Computed values

r²SCAN predicts that Hf2NiZn3 [Pmm2] has a L* of 75, a redness (a*) of 2, a CIELAB b* (+ yellow, − blue) of 2 and a CIE 1976 a,b chroma of 3.

r²SCAN predicts that LaRh3In2 [P6/mmm] has a L* of 79, a redness (a*) of -5, a CIELAB b* (+ yellow, − blue) of 5 and a CIE 1976 a,b chroma of 7.

r²SCAN gives Ta4W3Cr [P4/mmm] a L* of 76, a redness (a*) of 3, a CIELAB b* (+ yellow, − blue) of -1 and a CIE 1976 a,b chroma of 3.

r²SCAN gives CPdV₂ [R3̄m] a L* of 79, a redness (a*) of 8, a CIELAB b* (+ yellow, − blue) of 1 and a CIE 1976 a,b chroma of 8.